crystal, functional, closest Mg-Mg contact distance [Å], smallest Mg-O interatomic separation [Å], closest O-O contact distance [Å]
Σ11 (77-1)/(-5-57)[1-10] asymmetric tilt grain boundary in rock-salt MgO, DFT (r2SCAN), 2.50, 1.86, 2.68